Computed values

Compound & System & Method & Shortest bond from adsorbate N to surface Mo [Å] \\
\hline
atomic N adsorbed on bare Mo(110) & coverage 0.89 per nm² & RPBE & 1.97 \\